An In atom (bonded to 5 O at 2.02 to 2.40 Å) in InGaZnO4 (amorphous, low density, 4.75 g/cm³) (sample 7, generated by quenching, no defect introduced) was studied in r²SCAN with semicore states (remark: such values missed their lab check, which had only other elements; a learned potential made the glass), where its ¹¹⁵In NMR quadrupolar coupling parameter C_Q equals 234 MHz.
Within DFT (r2SCAN), interstitial Rh in monoclinic HfO2 (P21/c) (charge +1) (remark: such values missed their lab check) is found to have an O 1s binding-energy shift from the defect-free crystal in the initial-state approximation (average of 4 atoms 2.0 Å from the defect center) of 0.97 eV, an O 1s binding-energy shift from the defect-free crystal in the initial-state approximation (average of 2 atoms 2.8 Å from the defect center) of 0.10 eV, an O 1s binding-energy shift from the defect-free crystal in the initial-state approximation (average of 2 atoms 3.1 Å from the defect center) of 0.23 eV, an O 1s binding energy shift relative to defect-free bulk in the initial-state approximation (single atom 3.4 Å from the defect centre) of 0.24 eV and an O 1s binding-energy shift from the defect-free crystal in the initial-state approximation (average of 2 atoms 4.2 Å from the defect center) of 0.38 eV.
The reaction O-Zr(NMe2)3* + NH3 → O-Zr(NH2)(NMe2)2* + HNMe2 (co-reactant's ligand exchange; following O-H* + Zr(NMe2)4 → O-Zr(NMe2)3* + HNMe2; the grafted Zr is bonded to one O and one OH of the surface) on α-cristobalite SiO2(101) with single silanols (one OH per surface Si) at 4.9 per nm² (surface cell area 1.63 nm²) was studied in transition-state theory on HSE06-D3(BJ)//r²SCAN+rVV10 (remark: r2SCAN+rVV10 missed its lab check on barriers; a barrierless path may exist; a lower path may exist), where its log10 k_ads→TS (k in s⁻¹) at 300 °C equals 2.9 and its log10 k_ads→TS (k in s⁻¹) at 400 °C equals 4.3.
the transfer of one O atom from adsorbed CH3C(O)2CHC(CH3)O to the Ru(10-11) surface to leave adsorbed acetylacetonate (acac: acetylacetonate) was studied in rev-vdW-DF2, where its breaking C-O bond distance at the TS equals 1.94 Å, its imaginary frequency of the transition state (magnitude, rigid slab) equals 274 cm-1, its net QTAIM charge on the adsorbate in the transition state equals -1.51 e and its ZPE correction to Ea,fwd equals -0.05 eV.